First-principles data

Q: What does r²SCAN with half a core hole give for an O atom (neighbours Ga at 1.84 Å (which has 4 O), Ga at 1.84 Å (4 O), Zn at 2.01 Å (4 O)) in amorphous oxide of Ga and Zn in the atomic ratio 1:1 (quenched structure 8, no defects, broadening of 1 eV, energy axis shifted so the ZnO peak matches experiment) (remark: such values missed their lab check; a learned potential made the glass)?
A: The E_onset (O K-edge, σ = 0.25 Mb) is 532.75 eV, the normalized first moment of the O K-edge XAS spectrum over 528–548 eV is 539.11 eV and the photon energy at the only peak of the oxygen K-edge X-ray absorption spectrum is 537.4 eV.

Task: estimate the harmonic transition-state theory on r²SCAN+rVV10//rev-vdW-DF2 result for the elementary step CoH(PF₃)₄* → CoH(PF₃)₃* + PF₃* over the Co/Si termination of CoSi(100) after deposition of 20.5 Co atoms per nm² (supercell area of 1.56 nm²) (remark: the same calculation in rev-vdW-DF2 missed its lab check on clean surfaces' barriers; the energy of spin polarization is rev-vdW-DF2's; it may split as it lands; the path may rise further; only an estimate, as no saddle converged; the slab's lower magnetic state isn't used; may be too fast, as any rise to the separated fragments isn't counted; further bonds break past the saddle).
Answer: log₁₀ of the forward rate constant kf (s⁻¹) at 200 °C 8.9, log₁₀ of the forward rate constant kf (s⁻¹) at 300 °C 9.6 and log₁₀ of the forward rate constant kf (s⁻¹) at 400 °C 10.1

Task: estimate the HSE06 result for In on Al's site near the interface of amorphous Al2O3 on amorphous InGaZn4O7 (0.3 Å into the amorphous Al2O3 from interface 2, at a site bonded to 4 O, Fermi level at the VBM of amorphous InGaZn4O7, against tetragonal In and fcc Al) (remark: one site in one model; a hybrid's energy for a metal is a doubtful reference; not checked against measurements).
Answer: formation energy (q = 0) 4.60 eV

Q: What does r2SCAN give for an N dangling bond (backed by two Si and one Ga) with added F near the interface of Si3N4 on the polar faces of Al0.25Ga0.75N (1.1 Å into the amorphous Si3N4 from interface 1, the metal face, (0001), of Al0.25Ga0.75N against Si3N4) (remark: one site in one model; one charge is only metastable; the glass itself may hold the carrier; a lower structure may be missing; a nearby site is lower; a lower state of another sort isn't counted; the carrier is trapped on other atoms nearby; the same calculation in HSE06 missed its lab check)?
A: The trap energy ET − EV for the +1/0 transition, with respect to the Al₀.₂₅Ga₀.₇₅N valence band is 0.50 eV.